Computed values

Q: What does r2SCAN+rVV10 give for the reaction Mo(CO)6 → Mo(CO)5* + CO at a full inhibitor layer of butyltrihydroxysilane (bound by Si(nBu)(OH)3 + H* → SiC4H11O2* + H2O; 2.8 per nm²), less one molecule per cell, on a-SiO2 with a surface OH coverage of 4.1 per nm² (1.45 nm² cell) (remark: an unconfirmed saddle; one patch of a glass that a learned potential made; the slab has a lower form)?
A: The reacting Mo-O distance at the transition state is 2.78 Å and the reacting Mo-C distance at the transition state is 2.95 Å.

Task: estimate the r2SCAN+rVV10 result for the reaction Mo(CO)6 → Mo(CO)5* + CO at a full inhibitor layer of ethanol (bound by EtOH + OH* → C2H5O* + H2O; 5.4 per nm²), less one molecule per cell, on a-Al2O3 with a surface OH coverage of 7.2 per nm² (1.11 nm² cell) (remark: an unconfirmed saddle; one patch of a glass that a learned potential made; the slab has a lower form).
Answer: reacting Mo-O distance at the transition state 2.67 Å and reacting Mo-C distance at the transition state 2.63 Å